HfO2(001) (monoclinic, hydroxylated, bridging OH at 7.6 nm⁻²), surface O atom (bonded to 2 Hf, and to Zn of the adsorbate; 0.7 Å below the adsorbate-free surface's top heavy atom; one of 2 alike) beside the adsorbed product of the step O-H* + ZnEt2 → O-ZnEt* + C2H6, surface coverage 0.95 nm⁻² by r2SCAN+rVV10 (remark: the product may have lower forms) → shortest bond length O-Hf 2.04 Å, longest bond length O-Hf 2.07 Å, bond length O-Zn (to the adsorbate) 2.01 Å